Within Ziman's formula (on r2SCAN's electron-phonon coupling, with PBEsol's spin-orbit correction), cubic ReO3 is found to have a temperature coefficient of the phonon-limited resistivity at 300 K of 0.551 % per K.

Within Ziman's formula (on r2SCAN's electron-phonon coupling, with PBEsol's spin-orbit correction), NbHfC (space group Pmn2_1) is found to have a temperature coefficient of the phonon-limited resistivity at 300 K of 0.400 % per K.